Crystal; Space group; System; Functional; Remark; Result; experiment
ordered Sn₀.₂₅Si₀.₂₅Ge₀.₅; P3m1, no. 156; -; WC; -; density of states within about 0.2 eV of the Fermi level 0.100 states/eV per atom; -
ordered Cd₀.₂₅Zn₀.₇₅S₀.₇₅Se₀.₂₅; R3m, no. 160; +3% [0001]/[112̄0] shear strain; PET-MAD-S 1.6 (machine-learned potential); without LO-TO splitting; highest zone-center phonon frequency 332 cm-1; -
Ni₂PtMo; I4̄m2, no. 119; -; GGA-PBEsol; -; "elastic constant C13 223.2 GPa; elastic constant C33 400.4 GPa; elastic constant C44 147.6 GPa; Drude plasma energy (mean over directions) 4.131 eV; Drude plasma energy (in the basal plane) 4.700 eV; Drude plasma energy (along c) 2.652 eV"; -
zinc-blende AlP; F-43m; -; DFT-LDA; -; volume 20.1 Å³/atom; -
GaSc₄C₂Sb; P6̄m2, no. 187; -; r²SCAN; -; volume 17.6 Å³/atom; -
Zr₃SiC; Pm3̄m, no. 221; -; GGA-PBEsol; without LO-TO splitting; highest zone-center phonon frequency 604 cm-1; -
AgCo₂Ru; P3m1, no. 156; -; DFT-LDA; doubtful: it includes the strain energy of another functional's geometry; formation energy 0.35 eV/atom; -
YP₅; P2₁/m, no. 11; -; MACE-MPA-0 (machine-learned potential); -; volume 20.8 Å³/atom; -
AuAgLaMg; R3m, no. 160; -; r²SCAN; -; resistivity times mean free path, ρλ (in the basal plane) 10.19 10⁻¹⁶ Ω m²; -
InK₂CsCl₆; R3, no. 146; -; GGA-PBEsol; -; mean electron effective mass 0.75 m_e; -
Sn₂W; I4/mcm, no. 140; -; GGA-PBEsol; -; formation energy 0.14 eV/atom; -
Sr2Li2CoO2S2; I4/mmm; -; MACE-MPA-0 (machine-learned potential); doubtful: it relaxed to a cell whose proportions differ from the given one's by over 8%; bulk modulus 69 GPa; -
Fr2AsOCl4F; I4mm; -2.4% uniaxial strain along [001], other dimensions held; r2SCAN+SOC; -; theoretical smallest direct gap 2.311 eV; -
Y₂MgSiO₆; I4/m, no. 87; -; GGA-PBEsol; -; mean electron effective mass 0.66 m_e; -
Al₂Cu₂Ti; I4/mmm, no. 139; -; GGA-PBEsol; -; formation energy -0.16 eV/atom; -
black P; Cmce; +1.5% shear strain between [100] and [001]; DFT-LDA; -; "density of states within about 0.2 eV of the Fermi level 0.052 states/eV per atom; energy relative to the unstrained cell 1.006 meV/atom; shear stress 1.208 GPa"; -
Ba₂SF₂; P3̄m1, no. 164; keeping the Sr₂SF₂ lattice; AM05; -; theoretical band gap 3.34 eV; -
Ga3AlN2P2; Cm; -0.75% uniaxial strain along [010]; HSE; -; "theoretical smallest direct gap 0.900 eV; energy relative to the unstrained cell 0.538 meV/atom; uniaxial stress, positive in tension -1.536 GPa"; -
Si₅C; P3m1, no. 156; -; HSE; without LO-TO splitting; highest zone-center phonon frequency 757 cm-1; -
ScCaNaF₆; P3, no. 143; -; HSE; -; theoretical smallest direct gap 8.912 eV; -
Sr2CdAu; Amm2; -; GGA-PBEsol; -; bulk modulus 33 GPa; -
InLiTe₂; P3̄m1, no. 164; -; QSGW; -; theoretical band gap 1.07 eV; InLiTe2 (chalcopyrite, I-42d): band gap = 1.46 eV
Cd₂MgS₂Te; P3m1, no. 156; at 1.5 GPa; HSE; -; theoretical band gap 1.02 eV; -
AlGa₂Mn₃; Cmmm, no. 65; +4.5% [010]/[001] shear strain; PBEsol+SOC; -; "density of states within about 0.2 eV of the Fermi level 0.530 states/eV per atom; largest spin moment on one atom 2.553 μB; largest orbital moment on one atom, in size 0.023 μB"; -